Computed values

In<sub>2</sub>PSb on +0.8%-strained InAs (cation first) by VASP (LAK) (remark: positive if it keeps its carrier in the second material) => valence band offset -0.324 eV, conduction band offset 0.248 eV